Simulation summary

- α-cristobalite SiO2(101) with 4.9 single silanols per nm², reaction O-V(NEtMe)3* → O-V(NEtMe)(NMeCHMe)* + HNEtMe (hydrogen transfer between ligands; following O-H* + V(NEtMe)4 → O-V(NEtMe)3* + HNEtMe; the grafted V is bonded to one O of the surface), 1.63 nm² cell: r2SCAN+rVV10 length of the new V-C bond in the product 2.04 Å